Sb2SeS2, sheet by DFT (LDA) (remark: doubtful: it includes the strain energy of another functional's geometry) => energy of mixing from Sb2S3 and Sb2Se3 as such sheets 4.25 meV/atom
Sb2Se2S, two-dimensional structure by DFT (LDA) (remark: doubtful: it includes the strain energy of another functional's geometry) => energy of mixing from Sb2S3 and Sb2Se3 as such sheets 2.923 meV/atom